Task: estimate the r²SCAN+rVV10 result for Hg2Cd5Zn2Te3Se6 in I-4m2.
Answer: crystallographic density Dx 6.22 g/cm3, energy above the lowest-energy combination of other phases 30 meV/atom and cohesive energy of the solid 2.53 eV/atom

Q: What does r2SCAN meta-GGA give for Hf3Si21N32 in No. 174?
A: The shear modulus G is 123 GPa and the Young's modulus of elasticity is 311 GPa.

Task: estimate the the study of a defect (r²SCAN+rVV10, along one configuration coordinate) result for nickel replacing copper (NiCu) in Cu2MgSnTe4 in No. 121.
Answer: room-temperature linewidth of the acceptor emission band 0.15 eV

Task: estimate the r2SCAN meta-GGA result for Nb15O37 in C2.
Answer: net magnetic moment μ 0.00 Bohr magnetons per atom